Computed values

* nickel monoaluminide (Pm-3m), bromine trapped by the aluminum vacancy, Br coordinated by 8 Ni and 6 Al: RPBE on rescaled r2SCAN geometries (remark: not checked against measurements; the small cell strains the interstitial, raising its energy; the lone vacancy reconstructs, with one Ni atom moved from its own site to a site of Al) interstitial Br–vacancy binding energy without zero-point correction (positive = attractive) 5.05 eV, trapping energy of interstitial bromine at the vacancy (positive if trapping is favourable, including r2SCAN zero-point energy) 5.08 eV
* elementary step CH3CCHCH* → CH2CCHCH* + H* on the Si-terminated (011) surface of PtSi (axes b < a < c): RPBE//rev-vdW-DF2 (remark: not checked against measurements) ΔrE for separately adsorbed species -0.23 eV
* the second transition state in the aqueous cleavage of the Si-O bond of Si(SiH3)3-OH (a cluster model of silicon) by HF, 3 further explicit waters, etchant at 1 mol/L, associative path; at this point: Si-O breaks and 2 H transfers: ωB97M-V/SMD//B3LYP-D4 Wiberg index of the scissile Si–O bond to the leaving group 0.43, IAO net charge q(Si) of the central atom 0.60 e, partial charge on the leaving oxygen from intrinsic atomic orbital analysis -0.85 e
* layered hexagonal (held flat) GaN with Ca on 4.17% of the cation sites and Nb on 2.08% of the cation sites, stress-free, one quasi-random Ga45Ca2NbN48 cell: HSE06 on r2SCAN+rVV10 geometries (remark: not checked against measurements) VBO vs. wurtzite phase, anion-site alignment 0.48 eV, conduction-band offset relative to the wurtzite phase, aligned at the anions -0.01 eV